Calculated properties

When Mo3ThCdO12 (P63/m, no. 176) is calculated with r2SCAN meta-GGA, the electron mass (in the ab plane) is 22 m_e and the electron mass (along c) is 2.1 m_e.
When Al2PbSb2O7 (R32, no. 155) is calculated with r2SCAN meta-GGA, the electron mass (in the ab plane) is 0.60 m_e.
When C4H7CdIN2OS2 (P21/c, no. 14) is calculated with r2SCAN+rVV10, the electron mass (at 12° from the normal to the bc plane) is 1.9 m_e, the electron mass (at 12° from c) is 5.8 m_e and the electron mass (along b) is 9.9 m_e.
When Ag2PSe3 (P212121, no. 19) is calculated with r2SCAN meta-GGA, the electron mass (along b) is 0.42 m_e, the electron mass (along a) is 0.50 m_e and the electron mass (along c) is 3.9 m_e.
We ran r2SCAN+rVV10 on Bi2PaRb (R-3m, no. 166) and found that its electron mass (in the ab plane) is 15 m_e and its electron mass (along c) is 14 m_e.
We ran r2SCAN meta-GGA on BiO2 (C2/c, no. 15) and found that its electron mass (at 35° from the normal to the bc plane) is 0.53 m_e, its electron mass (along b) is 0.84 m_e and its electron mass (at 35° from c) is 1.5 m_e.
When V5Se4S4 (C2/m, no. 12) is calculated with r2SCAN meta-GGA, the electron mass (along b) is 4.1 m_e, the electron mass (at 2° from the normal to the ab plane) is 5.0 m_e and the electron mass (at 2° from a) is 11 m_e.
We ran r2SCAN+rVV10 on NpTl4Se4 (C2/m, no. 12) and found that its electron mass (along b) is 3.5 m_e, its electron mass (at 3° from the normal to the ab plane) is 6.4 m_e and its electron mass (at 3° from a) is 9.1 m_e.
We ran r2SCAN meta-GGA on PbNa4F6 (Cmcm, no. 63) and found that its electron mass (along c) is 0.71 m_e, its electron mass (along a) is 0.78 m_e and its electron mass (along b) is 1.2 m_e.
We ran r2SCAN+U on SrMoAsO6 (P312) and found that its electron mass (in the ab plane) is 4.3 m_e and its electron mass (along c) is 40 m_e.
We ran r2SCAN meta-GGA on SrCuSe2O6 (C2/c, no. 15) and found that its electron mass (along b) is 13 m_e.
We ran r2SCAN meta-GGA on KCa2AtO6 (R3) and found that its electron mass (in the ab plane) is 1.1 m_e and its electron mass (along c) is 1.1 m_e.